{"compound": "La2CuRhO6", "space_group": "R-3", "method": "HSE06", "calculated electronic band gap [eV]": 0.84}
{"compound": "TlIn3Br4", "space_group": "#65", "method": "r2SCAN+rVV10", "mean Tl Bader volume [Å³]": 32.6, "mean In Bader volume [Å³]": 31.5, "mean Br Bader volume [Å³]": 38.9}
{"compound": "Ta4Nb5Mo", "space_group": "#123", "method": "r2SCAN", "ε_2^inter(0.5 eV)": 41, "ε_2^inter(0.75 eV)": 16, "ε_2^inter(1 eV)": 11, "ε_2^inter(1.25 eV)": 10, "ε_2^inter(1.5 eV)": 12, "ε_2^inter(2 eV)": 16}
{"compound": "YTaGe", "space_group": "I4/mmm", "method": "r2SCAN", "fractional change in magnetic moment per fractional change in volume": -0.03, "bulk modulus (K) [GPa]": 107}
{"compound": "Rb3Sc2USe6", "space_group": "C2/m", "method": "r2SCAN+rVV10", "formation enthalpy [eV per atom]": -1.77}
{"compound": "La2CuGa3", "space_group": "#25", "method": "r2SCAN", "resistivity × MFP, worst axis [×10⁻¹⁶ Ω m²]": 25.8}
{"compound": "Ti4Mo3Ir", "space_group": "#47", "method": "r2SCAN", "elastic tensor component C11 [GPa]": 266, "elastic tensor component C12 [GPa]": 160, "elastic tensor component C13 [GPa]": 170, "elastic tensor component C22 [GPa]": 259, "elastic tensor component C23 [GPa]": 169, "elastic tensor component C33 [GPa]": 259}
{"compound": "LaAg2O4", "space_group": "#15", "method": "r2SCAN", "band gap pressure coefficient [meV/GPa]": -8.5, "calculated bandgap volume deformation potential α_V [eV]": 1.11, "calculated dE_g^dir/d ln V [eV]": 0.34, "fractional change in magnetic moment per fractional change in volume": 0.30, "bulk modulus (K) [GPa]": 130}
{"compound": "KNaMnO2", "space_group": "Cccm", "method": "r2SCAN+U", "elastic tensor component C44 [GPa]": 34.9, "elastic tensor component C55 [GPa]": 28.4, "elastic tensor component C66 [GPa]": 30.0}
{"compound": "Li2CdNiF6", "space_group": "#146", "method": "r2SCAN+U", "site-resolved magnetic moment (Ni) [μB]": 1.75}
{"compound": "LaMnCuSi2", "space_group": "#119", "method": "r2SCAN", "formation enthalpy [eV per atom]": -0.60}
{"compound": "Hf2VGe2", "space_group": "P4/mbm", "method": "r2SCAN", "Ge 4p orbital occupancy per atom": 3.0, "E_F-referenced center of mass of the occupied Ge 4p partial DOS [eV]": -3.70}
{"compound": "Li2InGaTe4", "space_group": "#82", "method": "r2SCAN+rVV10", "modulus of elasticity in shear [GPa]": 12.8, "E [GPa]": 33.6, "Poisson ratio (ν)": 0.31, "density [g/cm3]": 4.74, "bulk modulus (K) [GPa]": 29.4, "elastic anisotropy (universal index)": 0.87}
{"compound": "RbTlCl2", "space_group": "#123", "method": "r2SCAN+rVV10", "mean Rb Bader volume [Å³]": 24.7, "mean Tl Bader volume [Å³]": 28.7, "mean Cl Bader volume [Å³]": 29.7}
{"compound": "Cs3Cu20Te13", "space_group": "#202", "method": "r2SCAN", "K_0 [GPa]": 54}
{"compound": "VP4O12", "space_group": "#15", "method": "r2SCAN+U shifted to the HSE06 gap", "refractive index n_b at 589 nm": 1.70, "index of refraction at 589 nm for light polarized perpendicular to the ab-plane": 1.72, "index of refraction along a at a wavelength of 589 nm": 1.91}
{"compound": "CaGdO2", "space_group": "#166", "method": "r2SCAN", "Fermi-level DOS projected onto Ca 3d orbitals (per eV per Ca atom)": 0.15, "Fermi-level DOS projected onto Gd 5d orbitals (per eV per Gd atom)": 0.67, "Fermi-level DOS projected onto Gd 4f orbitals (per eV per Gd atom)": 0.11, "Fermi-level DOS projected onto O 2p orbitals (per eV per O atom)": 0.048}
{"compound": "HfZrFe4", "space_group": "F-43m", "method": "r2SCAN", "remark": "metallic, and in good metals electrons carry most of the heat", "B/G": 1.59, "longitudinal wave speed c_L [km s⁻¹]": 5.34, "transverse acoustic velocity [km s⁻¹]": 3.12, "average speed of sound [km s⁻¹]": 3.46, "Debye temperature T_D [K]": 421, "glass limit of κ_lat [W/(m K)]": 1.1}
{"compound": "Co2NbIn", "space_group": "Fm-3m", "method": "r2SCAN", "fractional change in magnetic moment per fractional change in volume": 1.45, "bulk modulus (K) [GPa]": 181}
{"compound": "CaMg2BiN", "space_group": "P4/mmm", "method": "HSE06", "calculated lowest direct bandgap [eV]": 0.12, "calculated band gap in the presence of spin-orbit coupling [eV]": 0.00}
{"compound": "LaGeS3", "space_group": "Pna21", "method": "r2SCAN", "electronic density of states at the Fermi level N(E_F) [per eV per atom]": 0.054}
{"compound": "Ca4Au", "space_group": "#43", "method": "r2SCAN", "ε_2^inter(3 eV)": 1.6, "ε_2^inter(5 eV)": 2.3}
{"compound": "Pd2PtSe4", "space_group": "#74", "method": "r2SCAN", "average volume per atom [Å³ per atom]": 21.0}
{"compound": "Rb3CaCd2F9", "space_group": "#164", "method": "r2SCAN", "electron density-of-states effective mass [m₀]": 0.53, "effective density of states in the conduction band at room temperature [cm⁻³]": 9.7e+18, "energy separation between the two lowest conduction bands [eV]": 2.65, "effective mass of a hole (m*_h) [m₀]": 2.5, "effective hole mass for density of states calculations [m₀]": 11, "valence-band effective DOS at room temperature [cm⁻³]": 9.7e+20}